1. low-density amorphous InGaZnO₄ (5.24 g/cm³), O atom (neighbours Zn at 1.88 Å (which has 3 O), Zn at 2.00 Å (4 O), Zn at 2.03 Å (4 O), Zn at 2.06 Å (5 O)), pristine structure from quench run 5: r2SCAN ΔSCF (remark: not checked against measurements; a learned potential made the glass) O 1s chemical shift in binding energy, referenced to the average of all O sites in the defect-free film 0.21 eV